We ran r2SCAN+rVV10 with HSE06 band edges on a cubic ScB12(100)/monoclinic TaON(100) stack (remark: this method failed a lab check: a barrier's change between two metals on one substrate) and found that its electron injection barrier is 0.448 eV and its hole injection barrier is 2.63 eV.

When rhombohedral La2GeI2(0001) with a tetragonal SnO(001) overlayer is calculated with r2SCAN+rVV10 with HSE06 band edges, the valence band offset Ev(SnO) − Ev(La2GeI2) is 0.439 eV and the conduction band offset Ec(SnO) − Ec(La2GeI2) is 0.0453 eV.